DFT results

amorphous InGaZnO_x (In/Ga/Zn molar ratio 5/1/6), O atom (neighbours Zn at 1.99 Å (which has 4 O), Zn at 2.00 Å (5 O), Zn at 2.02 Å (5 O), In at 2.09 Å (2 O); 3.21 Å from the defect) at an O vacancy holding one H (charge 0; as H on metal; the missing O was bonded to 2 In and 2 Zn; nearest metals In at 1.6 Å, In at 2.1 Å, Zn at 2.3 Å, Zn at 3.1 Å and Zn at 3.5 Å) | HSE06 on r2SCAN geometries (remark: a learned potential made the glass; it may ionize in a larger cell; this form is never the stable one in HSE06) | s-orbital spin population in the atom's PAW sphere 0.006 electrons | spin-up minus spin-down p occupancy of the atom's PAW sphere 0.060 electrons
amorphous In-Zn oxide (In:Zn = 2:1), O atom (neighbours Zn at 2.00 Å (which has 4 O), In at 2.08 Å (3 O), In at 2.10 Å (4 O); 3.73 Å from the defect) at an O vacancy holding one H (charge 0; as H on metal; the missing O was bonded to 2 In and 2 Zn; nearest metals Zn at 1.8 Å, Zn at 2.1 Å, In at 2.5 Å, In at 2.8 Å and In at 3.1 Å) | LAK on r2SCAN geometries (remark: a learned potential made the glass; it may ionize in a larger cell; this form is never the stable one in HSE06) | s-orbital spin population in the atom's PAW sphere 0.008 electrons | spin-up minus spin-down p occupancy of the atom's PAW sphere 0.083 electrons
amorphous InGaZnO_x (In/Ga/Zn molar ratio 3/2/1), In atom (neighbours O at 2.06, 2.16, 2.21, 2.29, 2.35, 2.40 and 2.48 Å; nearest metal Zn at 2.88 Å; 4.09 Å from the defect) at an O vacancy holding one H (charge 0; as H on metal; the missing O was bonded to 4 In; nearest metals In at 2.1 Å, In at 2.1 Å, In at 2.1 Å, In at 2.6 Å and In at 2.9 Å) | LAK on r2SCAN geometries (remark: a learned potential made the glass; it may ionize in a larger cell; this form is never the stable one in HSE06) | s-orbital spin population in the atom's PAW sphere 0.004 electrons | spin-up minus spin-down p occupancy of the atom's PAW sphere 0.002 electrons | local d spin magnetization in the PAW sphere 0.001 electrons
amorphous InGaZnO₄ quenched at 3 K/ps, In atom (neighbours O at 2.05, 2.07, 2.18, 2.29 and 2.31 Å; nearest metal Ga at 3.11 Å; 2.08 Å from the defect) at an O vacancy holding one H (charge 0; as H on metal; the missing O was bonded to 1 In, 1 Ga and 2 Zn; nearest metals Ga at 2.0 Å, In at 2.1 Å, Zn at 2.1 Å, Ga at 2.9 Å and Zn at 3.3 Å) | HSE06 on r2SCAN geometries (remark: a learned potential made the glass; this form is never the stable one in HSE06) | s-orbital spin population in the atom's PAW sphere 0.026 electrons | spin-up minus spin-down p occupancy of the atom's PAW sphere 0.031 electrons | local d spin magnetization in the PAW sphere 0.017 electrons
amorphous ternary oxide containing indium and zinc in a mole ratio of 1 to 5, Zn atom (neighbours O at 1.92, 1.96 and 1.97 Å; nearest metal Zn at 2.91 Å; 4.09 Å from the defect) at an O vacancy holding one H (charge 0; as H on metal; the missing O was bonded to 1 In and 3 Zn; nearest metals Zn at 1.9 Å, Zn at 2.2 Å, Zn at 2.2 Å, In at 2.7 Å and Zn at 3.1 Å) | LAK on r2SCAN geometries (remark: a learned potential made the glass; it may ionize in a larger cell; this form is never the stable one in HSE06) | s-orbital spin population in the atom's PAW sphere 0.035 electrons | spin-up minus spin-down p occupancy of the atom's PAW sphere 0.038 electrons | local d spin magnetization in the PAW sphere 0.008 electrons
amorphous ternary oxide containing indium and gallium in a mole ratio of 1 to 2, O atom (neighbours Ga at 1.88 Å (which has 3 O), Ga at 1.96 Å (5 O), Ga at 2.13 Å (6 O), In at 2.30 Å (6 O); 3.51 Å from the defect) at an O vacancy holding one H (charge 0; as H on metal; the missing O was bonded to 1 In and 2 Ga; nearest metals Ga at 1.8 Å, Ga at 1.9 Å, In at 2.5 Å, In at 3.3 Å and Ga at 3.4 Å) | HSE06 on r2SCAN geometries (remark: a learned potential made the glass; this form is never the stable one in HSE06) | s-orbital spin population in the atom's PAW sphere 0.006 electrons | spin-up minus spin-down p occupancy of the atom's PAW sphere 0.045 electrons
amorphous ternary oxide containing gallium and zinc in a mole ratio of 2 to 1, O atom (neighbours Ga at 1.77 Å (which has 3 O), Ga at 1.93 Å (5 O), Ga at 2.08 Å (5 O); 2.64 Å from the defect) at an O vacancy (charge +1; the missing O was bonded to 2 Ga and 1 Zn; nearest metals Ga at 1.7 Å, Ga at 1.7 Å, Zn at 2.1 Å, Zn at 3.6 Å and Zn at 3.8 Å) | LAK on r2SCAN geometries (remark: a learned potential made the glass; this form is never the stable one in HSE06) | s-orbital spin population in the atom's PAW sphere 0.003 electrons | spin-up minus spin-down p occupancy of the atom's PAW sphere 0.069 electrons
amorphous In-Ga-Zn oxide (In:Ga:Zn = 1:4:1), In atom (neighbours O at 2.07, 2.09, 2.16, 2.20 and 2.38 Å; nearest metal Ga at 3.03 Å; 4.32 Å from the defect) at an O vacancy holding one H (charge 0; as H on metal; the missing O was bonded to 1 In and 2 Ga; nearest metals Ga at 1.7 Å, Ga at 2.1 Å, In at 3.0 Å, Ga at 3.2 Å and Ga at 3.3 Å) | HSE06 on r2SCAN geometries (remark: a learned potential made the glass; it may ionize in a larger cell; this form is never the stable one in HSE06) | s-orbital spin population in the atom's PAW sphere 0.003 electrons | spin-up minus spin-down p occupancy of the atom's PAW sphere -0.001 electrons | local d spin magnetization in the PAW sphere 0.001 electrons
amorphous InGaZnO_x (In/Ga/Zn molar ratio 2/1/1), O atom (neighbours Zn at 1.93 Å (which has 3 O), In at 2.07 Å (4 O), In at 2.14 Å (6 O); 2.59 Å from the defect) at an O vacancy with one H 2.0 Å away (charge 0; as H on metal; the missing O was bonded to 1 In, 1 Ga and 1 Zn; the metals nearest to the vacant site are Ga at 1.7 Å, In at 2.3 Å, Zn at 2.6 Å, Zn at 2.9 Å and Ga at 3.4 Å) | r²SCAN (remark: a learned potential made the glass; this form is never the stable one in HSE06) | s-orbital spin population in the atom's PAW sphere 0.002 electrons | spin-up minus spin-down p occupancy of the atom's PAW sphere 0.057 electrons
amorphous In-Ga-Zn oxide (In:Ga:Zn = 1:3:6), O atom (neighbours Ga at 1.89 Å (which has 3 O), Zn at 1.96 Å (4 O), Zn at 2.10 Å (4 O), In at 2.20 Å (5 O); H at 2.17 Å; 1.71 Å from the defect) at an O vacancy holding one H (charge 0; as H on metal; the missing O was bonded to 1 In, 2 Ga and 1 Zn; nearest metals Zn at 1.7 Å, Ga at 1.9 Å, Ga at 2.3 Å, In at 2.7 Å and Ga at 3.2 Å) | HSE06 on r2SCAN geometries (remark: a learned potential made the glass; it may ionize in a larger cell; this form is never the stable one in HSE06) | s-orbital spin population in the atom's PAW sphere 0.010 electrons | spin-up minus spin-down p occupancy of the atom's PAW sphere 0.062 electrons
amorphous InGaZnO_x (In/Ga/Zn molar ratio 1/3/2), Ga atom (neighbours O at 1.84, 1.85, 1.86 and 1.92 Å; nearest metal Zn at 2.82 Å; 4.86 Å from the defect) at an O vacancy with one H 3.6 Å away (charge 0; as H on metal; the missing O was bonded to 1 Ga and 3 Zn; the metals nearest to the vacant site are Zn at 1.4 Å, Ga at 1.8 Å, Ga at 3.2 Å, Zn at 3.4 Å and Ga at 3.6 Å) | HSE06 on r2SCAN geometries (remark: a learned potential made the glass; this form is never the stable one in HSE06) | s-orbital spin population in the atom's PAW sphere 0.004 electrons | spin-up minus spin-down p occupancy of the atom's PAW sphere 0.004 electrons | local d spin magnetization in the PAW sphere 0.001 electrons
amorphous ternary oxide containing gallium and zinc in a mole ratio of 1 to 5, Zn atom (neighbours O at 1.92, 1.94, 1.95 and 1.98 Å; nearest metal Zn at 2.90 Å; 4.97 Å from the defect) at an O vacancy holding one H (charge 0; as H on metal; the missing O was bonded to 1 Ga and 2 Zn; nearest metals Zn at 1.6 Å, Ga at 1.9 Å, Zn at 1.9 Å, Zn at 3.1 Å and Zn at 3.5 Å) | r²SCAN (remark: a learned potential made the glass; it may ionize in a larger cell; this form is never the stable one in HSE06) | s-orbital spin population in the atom's PAW sphere 0.004 electrons | spin-up minus spin-down p occupancy of the atom's PAW sphere 0.004 electrons | local d spin magnetization in the PAW sphere 0.004 electrons
amorphous ternary oxide containing gallium and zinc in a mole ratio of 5 to 1, H atom (neighbours Ga at 1.74 Å (which has 4 O), Zn at 1.74 Å (3 O); nearest O at 2.52 and 2.54 Å) at an O vacancy holding one H (charge 0; as H on metal; the missing O was bonded to 2 Ga and 2 Zn; nearest metals Zn at 1.8 Å, Ga at 1.9 Å, Ga at 2.0 Å, Zn at 2.2 Å and Ga at 3.3 Å) | HSE06 on r2SCAN geometries (remark: a learned potential made the glass; it may ionize in a larger cell; this form is never the stable one in HSE06) | s-orbital spin population in the atom's PAW sphere 0.026 electrons
amorphous In-Ga oxide (In:Ga = 1:1), In atom (neighbours O at 2.06, 2.08, 2.15, 2.24, 2.40 and 2.56 Å; nearest metal Ga at 3.06 Å; 5.25 Å from the defect) at an O vacancy holding one H (charge 0; as H on metal; the missing O was bonded to 3 In and 1 Ga; nearest metals Ga at 2.1 Å, In at 2.5 Å, In at 2.7 Å, In at 3.2 Å and In at 3.2 Å) | LAK on r2SCAN geometries (remark: a learned potential made the glass; this form is never the stable one in HSE06) | s-orbital spin population in the atom's PAW sphere 0.001 electrons | spin-up minus spin-down p occupancy of the atom's PAW sphere 0.001 electrons | local d spin magnetization in the PAW sphere 0.001 electrons
amorphous ternary oxide containing indium and gallium in a mole ratio of 1 to 5, In atom (neighbours O at 2.04, 2.09, 2.11, 2.13 and 2.24 Å; nearest metal Ga at 2.90 Å; 3.34 Å from the defect) at an O vacancy with one H 3.9 Å away (charge 0; as H on metal; the missing O was bonded to 1 In and 2 Ga; the metals nearest to the vacant site are Ga at 1.8 Å, In at 1.8 Å, Ga at 2.3 Å, In at 3.3 Å and Ga at 3.5 Å) | LAK on r2SCAN geometries (remark: a learned potential made the glass; this form is never the stable one in HSE06) | s-orbital spin population in the atom's PAW sphere -0.002 electrons | spin-up minus spin-down p occupancy of the atom's PAW sphere -0.002 electrons | local d spin magnetization in the PAW sphere 0.000 electrons
amorphous InGaZnO_x (In/Ga/Zn molar ratio 1/1/2), In atom (neighbours O at 2.07, 2.11, 2.14, 2.15 and 2.35 Å; nearest metal Zn at 3.04 Å; 4.22 Å from the defect) at an O vacancy holding one H (charge 0; as H on metal; the missing O was bonded to 1 In, 1 Ga and 1 Zn; nearest metals In at 2.0 Å, Zn at 2.2 Å, Ga at 2.4 Å, Zn at 3.1 Å and Zn at 3.2 Å) | r²SCAN (remark: a learned potential made the glass; it may ionize in a larger cell; this form is never the stable one in HSE06) | s-orbital spin population in the atom's PAW sphere 0.004 electrons | spin-up minus spin-down p occupancy of the atom's PAW sphere 0.002 electrons | local d spin magnetization in the PAW sphere 0.002 electrons
amorphous InGaZnO_x (In/Ga/Zn molar ratio 4/2/3), Zn atom (neighbours O at 1.88, 1.93 and 2.01 Å; nearest metal In at 2.66 Å; 1.86 Å from the defect) at an O vacancy holding one H (charge 0; as H on metal; the missing O was bonded to 2 In and 1 Zn; nearest metals Zn at 1.9 Å, In at 1.9 Å, In at 2.9 Å, In at 2.9 Å and Ga at 3.2 Å) | LAK on r2SCAN geometries (remark: a learned potential made the glass; this form is never the stable one in HSE06) | s-orbital spin population in the atom's PAW sphere 0.043 electrons | spin-up minus spin-down p occupancy of the atom's PAW sphere 0.065 electrons | local d spin magnetization in the PAW sphere 0.014 electrons
amorphous InGaZnO_x (In/Ga/Zn molar ratio 5/1/3), In atom (neighbours O at 2.13, 2.18, 2.19, 2.20 and 2.60 Å; nearest metal Zn at 3.06 Å; 2.04 Å from the defect) with the most spin in its sphere at an O vacancy with one H 2.4 Å away (charge 0; as H on metal; the missing O was bonded to 2 In, 1 Ga and 1 Zn; the metals nearest to the vacant site are In at 2.0 Å, In at 2.0 Å, In at 2.6 Å, In at 3.3 Å and Ga at 3.5 Å) | r²SCAN (remark: a learned potential made the glass; the structure isn't a minimum in HSE06; it may ionize in a larger cell; this form is never the stable one in HSE06) | s-orbital spin population in the atom's PAW sphere 0.090 electrons | spin-up minus spin-down p occupancy of the atom's PAW sphere 0.043 electrons | local d spin magnetization in the PAW sphere 0.006 electrons
amorphous ternary oxide containing gallium and zinc in a mole ratio of 1 to 2, Zn atom (neighbours O at 1.95, 1.97, 1.97, 2.12 and 2.37 Å; nearest metal Zn at 2.69 Å; 4.79 Å from the defect) at an O vacancy holding one H (charge 0; as H on metal; the missing O was bonded to 1 Ga and 2 Zn; nearest metals Zn at 1.2 Å, Ga at 1.7 Å, Zn at 2.5 Å, Zn at 3.3 Å and Ga at 3.4 Å) | LAK on r2SCAN geometries (remark: a learned potential made the glass; it may ionize in a larger cell; this form is never the stable one in HSE06) | s-orbital spin population in the atom's PAW sphere 0.004 electrons | spin-up minus spin-down p occupancy of the atom's PAW sphere 0.003 electrons | local d spin magnetization in the PAW sphere 0.003 electrons
amorphous InGaZnO_x (In/Ga/Zn molar ratio 1/1/4), H atom (neighbours Zn at 1.71 Å (which has 3 O), Zn at 1.75 Å (3 O), In at 2.30 Å (2 O); nearest O at 2.82 and 2.95 Å) at an O vacancy holding one H (charge 0; as H on metal; the missing O was bonded to 1 In and 2 Zn; nearest metals Zn at 1.8 Å, Zn at 1.9 Å, In at 2.5 Å, Zn at 2.8 Å and In at 3.0 Å) | HSE06 on r2SCAN geometries (remark: a learned potential made the glass; this form is never the stable one in HSE06) | s-orbital spin population in the atom's PAW sphere 0.023 electrons
amorphous InGaZnO_x (In/Ga/Zn molar ratio 2/1/3), Zn atom (neighbours O at 1.88 and 1.94 Å; H at 1.66 Å; nearest metal Zn at 2.87 Å; 1.66 Å from the defect) at an O vacancy with one H 3.0 Å away (charge 0; as H on metal; the missing O was bonded to 2 In and 2 Zn; the metals nearest to the vacant site are In at 1.8 Å, Zn at 2.1 Å, Zn at 2.1 Å, Zn at 2.5 Å and Zn at 3.4 Å) | HSE06 on r2SCAN geometries (remark: a learned potential made the glass; the structure isn't a minimum in HSE06; this form is never the stable one in HSE06) | s-orbital spin population in the atom's PAW sphere 0.013 electrons | spin-up minus spin-down p occupancy of the atom's PAW sphere 0.027 electrons | local d spin magnetization in the PAW sphere 0.007 electrons
amorphous ternary oxide containing indium and zinc in a mole ratio of 5 to 1, In atom (neighbours O at 2.12, 2.18, 2.19, 2.26, 2.31 and 2.46 Å; nearest metal In at 3.40 Å; 4.68 Å from the defect) at an O vacancy with one H 2.6 Å away (charge 0; as H on metal; the missing O was bonded to 3 In; the metals nearest to the vacant site are In at 2.0 Å, In at 2.1 Å, In at 2.3 Å, Zn at 3.3 Å and Zn at 3.3 Å) | LAK on r2SCAN geometries (remark: a learned potential made the glass; it may ionize in a larger cell; this form is never the stable one in HSE06) | s-orbital spin population in the atom's PAW sphere 0.003 electrons | spin-up minus spin-down p occupancy of the atom's PAW sphere 0.001 electrons | local d spin magnetization in the PAW sphere 0.000 electrons